Within GGA-PBE, a (112̄0)-oriented surface of EuGe2-type barium disilicide is found to have a surface energy of 0.45 J/m².